Computed values

Pd2Au8Sn in C2/m; r2SCAN; plasma frequency 6.11 eV; root-mean-square Fermi velocity 8.57 ×10⁵ m/s; product of electrical resistivity ρ and carrier mean free path λ 11.7 ×10⁻¹⁶ Ω m²; lowest Drude plasma frequency 5.85 eV; ħω_p (max) 6.30 eV; ρλ product along the best axis 11.2 ×10⁻¹⁶ Ω m²
Mg2Pd2Al in Immm; r2SCAN; plasma frequency 6.68 eV; root-mean-square Fermi velocity 9.19 ×10⁵ m/s; product of electrical resistivity ρ and carrier mean free path λ 10.9 ×10⁻¹⁶ Ω m²; lowest Drude plasma frequency 4.81 eV; ħω_p (max) 8.31 eV; ρλ product along the best axis 7.36 ×10⁻¹⁶ Ω m²